Simulation summary

cubic Rh₃Ga(311) slab (Pm3̄m, cubic), 11.4 Å slab; BEEF-vdW (remark: doubtful: it includes the strain energy of another functional's geometry); surface formation energy 1.76 J/m²
trigonal Zr₂TaC₂N(112̄0) slab (P3m1, trigonal), 4.8 Å slab; r2SCAN+SOC; surface formation energy 3.27 J/m²